| Compound | Symmetry | Case | Theory | Isotropic ¹³C hyperfine coupling constant [MHz] | Dipolar ¹³C hyperfine coupling constant T (A∥ = a_iso + 2T) [MHz] | ∫(ρ↑ − ρ↓) dV over the atom's Voronoi cell [electrons] |
|---|---|---|---|---|---|---|
| C | Fd-3m | Si on C's site next to a vacancy of C, charge 0, spin 1, about D3d symmetry, nucleus: C with 3 C at 1.52 to 1.54 Å and 1 Si at 1.99 Å, with the most spin, mean of 6 alike | DD-PBE0 on HSE06 geometries | 36.0 | 11.7 | 0.203 |